With r2SCAN, we obtain for filled skutterudite NdOs$_4$Sb$_{12}$ a number of 5d electrons per neodymium atom in filled states of 2.1, a centroid of the occupied Nd 5d PDOS (E$_F$ = 0) of -2.57 eV, a number of 5d electrons per osmium atom in filled states of 7.3, a centroid of the occupied Os 5d PDOS (E$_F$ = 0) of -1.99 eV, a number of 5s electrons per antimony atom in filled states of 1.7 and a centroid of the occupied Sb 5s PDOS (E$_F$ = 0) of -9.09 eV.
With r2SCAN+rVV10, we obtain for AgMo6Se6 (space group C2/m) a number of 4d electrons per silver atom in filled states of 9.8, a centroid of the occupied Ag 4d PDOS (E$_F$ = 0) of -3.75 eV, a number of 4d electrons per molybdenum atom in filled states of 5.1, a centroid of the occupied Mo 4d PDOS (E$_F$ = 0) of -2.32 eV, a number of 4p electrons per selenium atom in filled states of 4.4 and a centroid of the occupied Se 4p PDOS (E$_F$ = 0) of -3.06 eV.
Calculations on La2YCu6 (space group P6/mmm) with r2SCAN yield a number of 3d electrons per copper atom in filled states of 9.7 and a centroid of the occupied Cu 3d PDOS (E$_F$ = 0) of -3.21 eV.
Calculations on C$_7$H$_5$N (space group #7) with r2SCAN+rVV10 yield a number of 2p electrons per carbon atom in filled states of 2.8, an occupied C 2p band centre relative to the VBM of -4.16 eV, a number of 1s electrons per hydrogen atom in filled states of 0.7, an occupied H 1s band centre relative to the VBM of -5.86 eV, a number of 2p electrons per nitrogen atom in filled states of 3.6 and an occupied N 2p band centre relative to the VBM of -3.21 eV.
With r2SCAN, we obtain for Ag3 Ge1 S2 Se2 (space group #5) a number of 4d electrons per silver atom in filled states of 9.8, a centroid of the occupied Ag 4d PDOS (E$_F$ = 0) of -3.45 eV, a number of 4s electrons per germanium atom in filled states of 1.3, a centroid of the occupied Ge 4s PDOS (E$_F$ = 0) of -10.05 eV, a number of 4p electrons per germanium atom in filled states of 2.2 and a number of 4p electrons per selenium atom in filled states of 4.6.
With r2SCAN, we obtain for La1 Rh3 Y2 (space group #164) a number of 5d electrons per lanthanum atom in filled states of 2.2, a centroid of the occupied La 5d PDOS (E$_F$ = 0) of -2.60 eV, a number of 4f electrons per lanthanum atom in filled states of 0.2, a centroid of the occupied La 4f PDOS (E$_F$ = 0) of -1.99 eV, a number of 4d electrons per yttrium atom in filled states of 1.9 and a centroid of the occupied Y 4d PDOS (E$_F$ = 0) of -2.42 eV.
With r2SCAN+rVV10, we obtain for C$_6$H$_6$N$_2$O$_2$ (space group #14) a number of 2p electrons per carbon atom in filled states of 2.5, an occupied C 2p band centre relative to the VBM of -5.54 eV, a number of 1s electrons per hydrogen atom in filled states of 0.5, an occupied H 1s band centre relative to the VBM of -7.28 eV, a number of 2p electrons per oxygen atom in filled states of 4.6 and an occupied O 2p band centre relative to the VBM of -3.61 eV.
Calculations on C$_7$H$_4$CdN$_4$O$_3$ (space group #14) with r2SCAN+rVV10 yield a number of 4d electrons per cadmium atom in filled states of 9.9, an occupied Cd 4d band centre relative to the VBM of -6.70 eV, a number of 2p electrons per carbon atom in filled states of 2.3, an occupied C 2p band centre relative to the VBM of -5.89 eV, a number of 2p electrons per oxygen atom in filled states of 4.8 and an occupied O 2p band centre relative to the VBM of -3.43 eV.